Calculated properties

[GW (G0W0@r2SCAN)] AsPS3 [P21/c], start: r²SCAN: computed band gap Eg = 3.02 eV